Q: What does hybrid DFT (HSE06) give for a (10-10) slab of Ca6AuSb2 in P-62m (7.1 Å thick film) (remark: doubtful: it includes the strain energy of another functional's geometry)?
A: The surface energy per unit area is 0.58 J m-2.

Task: estimate the DD-PBE0 result for a neutral chlorine-on-nitrogen antisite defect (Cl_N) in RbNiC2N2Cl in I4/mmm (28-atom supercell).
Answer: net magnetic moment of the simulation cell (spin only) 4 μB and maximum local spin moment 1.666 μB

Task: estimate the DFT (PBEsol) result for an iron-on-beryllium substitution (Fe_Be) in B3 BeTe (1 in every 16 substituted).
Answer: ΔE_sub 1.87 eV

Task: estimate the rMS-RPBEl result for an aluminum-on-silicon substitution (Al_Si) (4-fold site) in RuPdSi4 in R-3m (25% Al substitution).
Answer: N(E) within ~0.4 eV of E_F 0.475 states/eV per atom

Task: estimate the r2SCAN+rVV10 result for a sheet of ZrVTe4 in P2/m (1 layer).
Answer: computed band-gap energy 0.00 eV

Task: estimate the DFT (PBEsol) result for a (110) slab of TiVZn4 in P4/mmm (5.8 Å thick film).
Answer: surface energy per unit area 1.77 J m-2

Q: What does DFT (r2SCAN) give for a (010) slab of Co6GaAl5 in Cmmm (12.0 Å thick film)?
A: The mean nearest-neighbor separation is 2.415 Å, the vertical distance between the film's topmost and bottommost nuclei is 10.27 Å and the shortest nearest-neighbor distance is 2.368 Å.

Q: What does DFT (PBEsol) give for the (001) surface of UCrO4 in P21/c (8.0 Å film) (remark: doubtful)?
A: The work function φ is 3.46 eV.

Q: What does HISS give for a (100) slab of BaAgSi in Immm (6.7 Å thick film)?
A: The computed band-gap energy is 0.00 eV.

Task: estimate the DFT (PBEsol) result for a (100) slab of LaCu2P2 in P4/nmm (8.4 Å thick film).
Answer: surface energy per unit area 0.95 J m-2

Q: What does PET-MAD-S 1.6 (machine-learned potential) give for a neutral Y-on-Mg antisite in MgYSc2Cu4 in R-3m (32-atom cell, from the pure elements)?
A: The formation energy E_f is 0.07 eV.

Task: estimate the vdW-DF2 result for Ti2RuNiGe2 in Pmn21.
Answer: N(E) within ~0.4 eV of E_F 0.697 states/eV per atom

Q: What does DFT (r2SCAN) give for the (101) surface of Fe2AlB2 in P4/mbm (8.8 Å film) (remark: doubtful)?
A: The work function φ is 4.38 eV.

Q: What does DFT (PBEsol) give for a (111) slab of Co3Pd in Pm-3m (6.2 Å thick film)?
A: The work function φ is 5.16 eV.

Task: estimate the r2SCAN+SOC result for a (100) slab of LaRh2Si2N in I4/mmm (4.0 Å thick film).
Answer: work function φ 4.15 eV

Q: What does rVV10 give for monoclinic 1T'-WTe2?
A: The N(E) within ~0.4 eV of E_F is 0.286 states/eV per atom.

Q: What does DFT (PBEsol) give for Ag substituting for Cd in CdHg3STe3 in Amm2 (1 in 4)?
A: The ΔE_sub is 0.98 eV.

Task: estimate the hybrid DFT (HSE06) result for a film, in (10-11) orientation, of Zn4Al (approximately 10 Å thick, {733} in cubic notation) (remark: doubtful).
Answer: N(E) within ~0.2 eV of E_F 0.261 states/eV per atom

Task: estimate the DFT (r2SCAN) result for ordered Cs0.25Rb0.75F2 in Immm.
Answer: volume 19.3 A^3/atom

Task: estimate the DFT (PBEsol) result for the (001) surface of MgY2 in Cmcm (10.8 Å film).
Answer: surface energy per unit area 1.04 J m-2

Task: estimate the DFT (PBEsol) result for BaCo2Ga5 in Immm.
Answer: computed band-gap energy 0.00 eV

Task: estimate the WC result for 4H-Ge (remark: doubtful: the k-points may have missed a band edge, or a crossing of bands).
Answer: computed energy of the lowest unoccupied state relative to the highest occupied state 0.056 eV

Q: What does DFT (PBEsol) give for Y4PdNi in C2/c?
A: The lowest zone-center optical phonon frequency (negative if imaginary) is 31.86 cm-1.

Q: What does DFT (r2SCAN) give for Ta2NbV3Ge4 in Amm2?
A: The formation energy is -0.31 eV atom⁻¹.